Crystal & Space group & Case & Theory & Remark & Result \\
\hline
Hf2N2S & Immm, No. 71 & S-site vacancy (V_S) & r2SCAN with HSE06 band edges & - & unpaired electron count at charge +2 0.00; unpaired electron count at charge +1 1; unpaired electron count at charge 0 0.00; unpaired electron count at charge -1 1 \\
pyrochlore Lu2Sn2O7 & - & Sb at the Sn position (Sb_Sn) & r2SCAN with HSE06 band edges & - & unpaired electron count at charge +1 0.00; unpaired electron count at charge 0 1; unpaired electron count at charge -1 0.00 \\
MgTeO4 & P2/c, No. 13 & N at the O position (N_O), 4g (0.28, 0.4, 0.07) & r2SCAN with HSE06 band edges & further charges may be stable & unpaired electron count at charge 0 1; unpaired electron count at charge -1 0.00 \\
orthorhombic Zr2WO4(PO4)2 & - & Zr interstitial (Zr_i) & r2SCAN with HSE06 band edges & further charges may be stable & unpaired electron count at charge +4 0.00; unpaired electron count at charge +3 1; unpaired electron count at charge +2 2 \\
Ga2GeSe & I-42d, No. 122 & Fe at the Ga position (Fe_Ga) & r2SCAN with HSE06 band edges & further charges may be stable & unpaired electron count at charge 0 5; unpaired electron count at charge -1 4 \\
Bi4Ta2O11 & P-1, No. 2 & Ta-site vacancy (V_Ta), Wyckoff site 2i, x = 0.41, y = 0.2, z = 0.69 & r2SCAN with HSE06 band edges & - & unpaired electron count at charge +3 0.00; unpaired electron count at charge +2 1; unpaired electron count at charge +1 0.00; unpaired electron count at charge -1 2; unpaired electron count at charge -5 0.00 \\
PtS2 & R-3m, No. 166 & Br at the S position (Br_S) & r2SCAN+rVV10 with HSE06 band edges & - & unpaired electron count at charge +1 0.00; unpaired electron count at charge 0 1 \\
Na4GeO4 & P-1 & C on O's site, site 2i at 0.35 0.85 0.93 & r2SCAN with HSE06 band edges & further charges may be stable & unpaired electron count at charge +4 0.00; unpaired electron count at charge +3 1; unpaired electron count at charge +1 1; unpaired electron count at charge 0 2; unpaired electron count at charge -1 1 \\
Pb6B10O21 & P-1, No. 2 & O interstitial (O_i) & r2SCAN with HSE06 band edges & further charges may be stable & unpaired electron count at charge +2 0.00; unpaired electron count at charge 0 0.00; unpaired electron count at charge -1 1; unpaired electron count at charge -2 0.00 \\
rutile TiO2 & - & Au at the Ti position (Au_Ti) & r2SCAN with HSE06 band edges & further charges may be stable & unpaired electron count at charge +1 0.00; unpaired electron count at charge -1 0.00; unpaired electron count at charge -2 1; unpaired electron count at charge -3 0.00 \\
chalcopyrite AgGaSe2 & I-42d, No. 122 & Se-site vacancy (V_Se) & r2SCAN+rVV10 with HSE06 band edges & - & unpaired electron count at charge +2 0.00; unpaired electron count at charge 0 0.00; unpaired electron count at charge -1 1 \\
BeSiAsP & Cc & Be on Si's site & r2SCAN with HSE06 band edges & further charges may be stable & unpaired electron count at charge 0 0.00; unpaired electron count at charge -1 1; unpaired electron count at charge -2 0.00 \\